Formula; Case; Method; Remark; Result
a Si vacancy near the interface of amorphous SiO2 on amorphous InGaZnO4; 1.8 Å into the amorphous SiO2 from interface 1; TASK; "one site in one model; a metastable level in HSE06; includes a wider rearrangement of the stack; an unsure charge correction; the same calculation in HSE06 missed its lab check"; trap energy ET − EV for the -1/-2 transition, with respect to the a-InGaZnO₄ valence band 1.09 eV
O interstitial near the amorphous Al₂O₃/amorphous InGaZnO₄ interface; distance 6.0 Å into a-InGaZnO₄ from interface 2, bonding: 2 O (q = +2), 1 Ga + 3 In + 1 Zn (q = -2); HISS; "one site in one model; a metastable level in HSE06; the defect moves or rebonds away from this site; not converged with the cell's size; the same calculation in HSE06 missed its lab check"; trap energy ET − EV for the +1/0 transition, with respect to the a-InGaZnO₄ valence band 1.46 eV